DFT results

When a Bi_Mo center (site 2 of 2) in TaMo2TiSe8 in Pmm2 (site fraction 1/8) is calculated with LDA (remark: doubtful: it includes the strain energy of another functional's geometry), the substitution energy is 3.18 eV. When the (11-20) face of Pb4MgS2Se3 in R3m (6.2 Å thick) is calculated with vdW-DF2 (remark: doubtful: the cells may differ in a second way, such as a distortion that only some of them made, so their differences needn't come from the stated change), the electron affinity is 4.20 eV. When a Co_i^{×} center in Co3MoSi5 in I-4m2 (36-site supercell) is calculated with optPBE-vdW, the density of electronic states g(E) within roughly 0.4 eV on either side of the Fermi level is 0.272 states/eV per atom. We ran r2SCAN on the (10-10) surface of VFeSb in P63/mmc (11.3 Å film) and found that its average nearest-neighbor distance is 2.593 angstrom, its geometric slab thickness excluding atomic radii is 10.55 angstrom and its shortest nearest-neighbor distance is 2.541 angstrom. We ran HISS on a Li_i^{×} center in CoCaTeO6 in P312 (27-site supercell) and found that its net spin magnetization integrated over the cell is 2 μB and its highest spin moment of any atom is 2.100 μB. When a Sn_Bi center in BiScK2Te4 in P2/m (site fraction 1/4) is calculated with PBEsol (remark: doubtful), the net spin magnetization integrated over the cell is 0.435 μB and the highest spin moment of any atom is 0.060 μB. We ran PBEsol on Se substituting for Sb in Al4As3Sb in I-42m (1 in 4) and found that its substitution energy is -0.37 eV. We ran PBEsol on the (100) surface of SrCuMnGe2 in I-4m2 (6.3 Å film) (remark: doubtful) and found that its spin polarisation in the vicinity of the Fermi level is -13.80 %. When the (100) face of In2PdPtBa in P4/nmm (9.5 Å thick) is calculated with MS0 (remark: doubtful: it includes the strain energy of another functional's geometry), the E_surf is 0.75 J/m^2. When a V_Te^{×} center in Zn2HgSe2Te in P3m1 (24-site supercell) is calculated with r2SCANh, the calculated widest gap in the density of states around EF is 1.643 eV and the calculated energy separation between the highest filled and lowest empty states is 1.643 eV. We ran HSE06 on the (001) face of FeYF6 in Fm-3m (4.1 Å thick) and found that its IP is 8.44 eV. When the (110) face of AlCu3Co in I4mm (3.8 Å thick) is calculated with PBEsol, the magnetization M is 0.38 Bohr magnetons per atom. We ran rVV10 on a H_i^{×} center in AsOF in P2_1 (36-site supercell) and found that its largest host-atom relaxation distance is 0.961 angstrom. We ran HSE06 on a neutral In-on-Sc antisite in Sc2InAl3N6 in P-3m1 (48-atom cell) and found that its calculated widest gap in the density of states around EF is 2.621 eV and its calculated energy separation between the highest filled and lowest empty states is 2.621 eV. We ran optPBE-vdW on W substituting for Zr (site 2 of 2) in LaZr4Se8 in R-3m (1 in 16) and found that its density of electronic states g(E) within roughly 0.4 eV on either side of the Fermi level is 0.417 states/eV per atom. When Ta substituting for Nb (site 3 of 6) in HfNb6MoN8 in Pmm2 (1 in 12) is calculated with r2SCAN, the a-axis lattice constant is 2.972 angstrom, the lattice parameter b is 5.584 angstrom, the c is 10.30 angstrom, the average bond length at the dopant site (6 nearest neighbors) is 2.186 angstrom and the lattice volume change on a per-atom basis is -0.032 %. We ran PET-OMat-S (machine-learned potential) on Ni2LaSbN in Cmcm and found that its volume is 16.5 Å^3/atom. When CuK2Sb in Cmcm is calculated with r2SCAN, the formation energy per atom is -0.41 eV/atom. When a Li_Zr center in scheelite-type ZrGeO4 (site fraction 1/8) is calculated with MS1, the net spin magnetization integrated over the cell is 2.999 μB and the highest spin moment of any atom is 0.387 μB. When Ag4La in Cmcm is calculated with PBEsol, the volume is 21.9 Å^3/atom. When orthorhombic PdS2 is calculated with r2SCAN+rVV10 (remark: doubtful: the gap is so narrow that the bands may be crossed or inverted), the calculated Eg^dir is 0.997 eV. We ran vdW-DF3-opt2 on a V_Mg^{×} center (site 2 of 2) in YMg2Si2 in P4/mmm (supercell size: 30 atoms, reference: pure elements) (remark: doubtful: it includes the strain energy of another functional's geometry) and found that its E_form is 0.70 eV. When a Mo_V center in A15 PdV3 (site fraction 1/24) is calculated with r2SCAN, the a-axis lattice constant is 4.790 angstrom, the average bond length at the dopant site (14 nearest neighbors) is 2.799 angstrom and the lattice volume change on a per-atom basis is 0.584 %. We ran r2SCAN+rVV10 on IrNbMg2 in F-43m (remark: doubtful: it includes the strain energy of another functional's geometry) and found that its formation energy per atom is -0.31 eV/atom. When RhTi7 in Immm is calculated with PBEsol, the compression modulus is 131 GPa. When Ag2SrS2 in P-3m1 is calculated with PET-MAD-S 1.6 (machine-learned potential), the formation energy per atom is -1.08 eV/atom. When the (0001) face of NpBr3 in P6_3/m (4.4 Å thick) is calculated with r2SCAN, the highest spin moment of any atom is 3.951 μB. We ran BEEF-vdW on the (110) face of Ni2Co2GeSi3 in Fmm2 (11.0 Å thick) (remark: doubtful) and found that its WF is 5.04 eV. We ran r2SCAN+SOC on the (010) surface of YScIr in Pnma (12.7 Å film) and found that its density of electronic states g(E) within roughly 0.2 eV on either side of the Fermi level is 0.824 states/eV per atom. We ran PET-OMAD-S (machine-learned potential) on a Bi_Sn center (6-fold site) in Sn2In3AgS8 in R3m (site fraction 1/4) and found that its substitution energy is -0.02 eV. We ran HSE06 on a Ti_Hf center in Zr3Hf2Sb3 in P6_3/mcm (site fraction 1/8) and found that its substitution energy is -0.25 eV. When Co3NiAl3 in R3m is calculated with r2SCAN, the density of electronic states g(E) within roughly 0.4 eV on either side of the Fermi level is 0.803 states/eV per atom, the spin polarisation in the vicinity of the Fermi level is -57.06 % and the highest spin moment of any atom is 1.739 μB.